Simulation summary

KSbBr4 (P2/c) | hybrid DFT (HSE06) | calculated band gap: 3.55 eV
B1 Be1 K1 O3 (C2/m) | DD-RSH-CAM | calculated band gap: 9.05 eV
Cu2 Ge1 S4 Sr1 (P3_221) | hybrid DFT (HSE06) | calculated band gap: 2.50 eV [observed: Cu2 Ge1 S4 Sr1 (trigonal): band gap = 2.8 eV]
Ag1 Ba1 P1 S4 (I-4) | DFT (r2SCAN) | calculated band gap: 1.65 eV
Mo1 O3 (P31c) | r2SCAN+rVV10 | calculated band gap: 2.90 eV [observed: Mo1 O3 (α, orthorhombic): band gap = 3.0 eV (bulk, approximate value)]
PbNb2O6 (C2/c) | hybrid DFT (HSE06) | calculated band gap: 3.97 eV
TiIrSn (F-43m) | DFT (r2SCAN) | calculated band gap: 0.00 eV
H1 Na3 O1 (R3c) | DFT (r2SCAN) | calculated band gap: 3.17 eV